Computed values

r²SCAN+U shifted to the HSE06 gap run on rhombohedral LaFeO3 finished: ordinary-ray index of refraction at a wavelength of 589 nm = 2.35, refractive index at 589 nm for light polarized along c = 2.28
r²SCAN+rVV10 shifted to the HSE06 gap run on orthorhombic BaAgAuTe2 (Cmme, #67) finished: index of refraction for a-polarized light (589 nm) = 3.26, b-axis refractive index at 589 nm = 3.84, refractive index at 589 nm for light polarized along c = 3.47
r²SCAN+U shifted to the HSE06 gap run on monoclinic CdFe(SO4)2 (C2/m, #12) finished: b-axis refractive index at 589 nm = 1.71, index of refraction at 589 nm along a principal axis tilted 17° from a = 1.72, refractive index at 589 nm at 19° to the c axis = 1.74
r²SCAN+rVV10 shifted to the HSE06 gap run on orthorhombic C18H10FeN6Pd (Pnnm, #58) finished: index of refraction for a-polarized light (589 nm) = 2.07, b-axis refractive index at 589 nm = 1.97, refractive index at 589 nm for light polarized along c = 1.76